Computed values

Crystal  Symmetry  Functional  Total magnetic moment per atom [μB per atom]
VLaOSe2  C2/m, no. 12  DFT-r2SCAN  0.00
AuCa6N  C2/m, no. 12  r²SCAN+rVV10  0.07
Mg2VBr6  P-31m  r²SCAN+U+rVV10  0.00
Mn6Mg4RbO15  Im-3m, no. 229  DFT-r2SCAN  0.81
distorted trirutile Ta2CrO6  -  r²SCAN+U  0.00
MnNi2Se3  P21/m, no. 11  r²SCAN+rVV10  0.00
IrCoSr3O6  C2/c, no. 15  r²SCAN+U  0.36
Nb2CuS4  P3m1, no. 156  r²SCAN+rVV10  0.02
Co2As  Amm2  DFT-r2SCAN  0.00
CoMnAs  Pnma, no. 62  DFT-r2SCAN  1.03
Ba3CrO5  I4/mcm  r²SCAN+U  0.00
V4MgO8  C2, no. 5  r²SCAN+U  0.00